{"formula": "monoclinic Pb2PtBr8", "sg": "C2/m", "xc": "r²SCAN+rVV10", "me* (DOS) [m₀]": 2.9, "conduction-band effective DOS at 300 K [cm⁻³]": 1.3e+20, "energy distance from the lowest conduction band to the next [eV]": 0.30, "effective mass of holes [m₀]": 1.8, "mdh* [m₀]": 2.8, "effective DOS Nv (T = 300 K) [cm⁻³]": 1.2e+20}
{"formula": "monoclinic Li2MnNpCl8", "sg": "P2/m", "xc": "r²SCAN+U+rVV10 shifted to the HSE06 gap", "calculated onset–gap separation (E_onset − E_gap) [eV]": 0.73, "E_onset (direct absorption, α = 10/μm) [eV]": 4.28, "α_dir(589 nm) [per μm]": 0.00, "η_max of an ideal 0.5 μm thick solar cell (direct transitions only) [%]": 2.9}
{"formula": "monoclinic KFe(SeO4)2", "sg": "C2/m", "xc": "r²SCAN+U shifted to the HSE06 gap", "static index of refraction (electronic only)": 1.75, "electronic dielectric constant": 3.07, "refractive index at 589 nm": 1.79, "long-wavelength birefringence": 0.013, "589 nm birefringence": 0.008, "Abbe's number": 25}
{"formula": "monoclinic SrAg2SiF8", "sg": "P2/m", "xc": "r2SCAN meta-GGA", "mh* (∥ b) [m₀]": 7.8, "hole mass 4° off the c-axis [m₀]": 18}
{"formula": "tetragonal Ti4FeIr3", "sg": "I4/mmm", "xc": "r2SCAN meta-GGA", "Bader partial charge averaged over Ti sites [e]": 1.48, "Bader partial charge averaged over Fe sites [e]": -0.48, "Bader partial charge averaged over Ir sites [e]": -1.82}
{"formula": "Ra3Bi2MgO9", "sg": "P-3m1", "xc": "r2SCAN meta-GGA", "ε2 at 3 eV excluding the intraband (Drude) term": 1.2, "ε2 at 5 eV excluding the intraband (Drude) term": 2.0}
{"formula": "YCu2Se3", "sg": "C2/m", "xc": "HSE06 hybrid DFT", "calculated energy band gap [eV]": 0.0}
{"formula": "monoclinic MnGa2F6", "sg": "C2/c", "xc": "r²SCAN+U", "⟨μ_spin(Mn)⟩ including induced moments [μB]": 5}
{"formula": "cubic BiMn6O8(PO4)", "sg": "F-43m", "xc": "r²SCAN+U", "abs(m_spin) on Mn (SOC) [μB]": 3.73, "net μ_spin (SOC) [μB per formula unit]": 25.99}
{"formula": "monoclinic Sn4AsTeSe2", "sg": "P2/m", "xc": "r²SCAN+rVV10", "ε2 at 3 eV excluding the intraband (Drude) term": 18, "ε2 at 5 eV excluding the intraband (Drude) term": 3.3}
{"formula": "SrMg3In9", "sg": "C2/m", "xc": "r2SCAN meta-GGA", "Sr-site Vzz [×10²¹ V/m²]": 0.79, "Sr-site field-gradient asymmetry parameter": 0.17, "magnitude of CQ(Sr) [MHz]": 5.84, "highest NQR transition frequency for Sr [MHz]": 0.971}
{"formula": "Ti2Mn2Rh2GaAl", "sg": "P-4m2", "xc": "r2SCAN meta-GGA", "shear modulus μ [GPa]": 56.3, "E [GPa]": 150, "Poisson ratio": 0.33, "ρ_calc [g/cm3]": 7.37, "bulk modulus (K) [GPa]": 150, "universal anisotropy": 4.8}
{"formula": "trigonal LaMgPd2P2", "sg": "P-3m1", "xc": "r2SCAN meta-GGA", "La 5d partial density of states at the Fermi level per eV per La atom": 0.25, "La 4f partial density of states at the Fermi level per eV per La atom": 0.083, "Pd 4d partial density of states at the Fermi level per eV per Pd atom": 0.31, "P 3p partial density of states at the Fermi level per eV per P atom": 0.47}
{"formula": "Y4MnOSe6", "sg": "P63mc", "xc": "r2SCAN meta-GGA", "ab-plane hole mass [m₀]": 2.2, "c-axis hole mass mh,c [m₀]": 2.2}
{"formula": "NaLi2PdF8", "sg": "P2/m", "xc": "HSE06 hybrid DFT", "size of the largest magnetic moment inside any fluorine atomic sphere [μB]": 0.48}
{"formula": "tetragonal MgRuSi", "sg": "I4mm", "xc": "r2SCAN meta-GGA", "CIE 1976 lightness": 74, "colour parameter a*": 4, "CIE b*": -2, "CIELAB chroma C*": 4}
{"formula": "La6CoRh2Ir", "sg": "R3", "xc": "r2SCAN meta-GGA", "La 5d partial density of states at the Fermi level per eV per La atom": 0.47, "La 4f partial density of states at the Fermi level per eV per La atom": 0.051, "Co 3d partial density of states at the Fermi level per eV per Co atom": 0.28, "Rh 4d partial density of states at the Fermi level per eV per Rh atom": 0.13, "Ir 5d partial density of states at the Fermi level per eV per Ir atom": 0.13}
{"formula": "orthorhombic YFe10Si2", "sg": "Immm", "xc": "r2SCAN meta-GGA", "Bader partial charge averaged over Y sites [e]": 1.65, "Bader partial charge averaged over Fe sites [e]": -0.05, "Bader partial charge averaged over Si sites [e]": -0.59}
{"formula": "Y4SnTe2Se", "sg": "P2/m", "xc": "r²SCAN+rVV10", "volume [Å^3/atom]": 28}
{"formula": "tetragonal CaAgRhF6", "sg": "P42nm", "xc": "r2SCAN meta-GGA", "Bader partial charge averaged over Ag sites [e]": 0.83, "Bader partial charge averaged over Ca sites [e]": 1.71, "Bader partial charge averaged over Rh sites [e]": 1.68, "Bader partial charge averaged over F sites [e]": -0.70}
{"formula": "monoclinic Co2P5O16", "sg": "P2/c", "xc": "HSE06 hybrid DFT", "calculated energy band gap [eV]": 1.2}
{"formula": "monoclinic C10H18MnN4O10", "sg": "C2/m", "xc": "HSE06 hybrid DFT", "calculated minimum direct band gap [eV]": 2.72}
{"formula": "monoclinic K2CoBr2Cl4", "sg": "C2/m", "xc": "r²SCAN+U+rVV10", "volume-normalised absorption cross-section of a small spherical particle in water over 400–700 nm [μm²/μm³]": 8.7, "volume-normalised absorption cross-section of a small spherical particle in water over 700–1350 nm [μm²/μm³]": 18}
{"formula": "W8Mo2Fe", "sg": "C2/m", "xc": "r2SCAN meta-GGA", "ρ × λ (worst axis) [×10⁻¹⁶ Ω m²]": 23.0}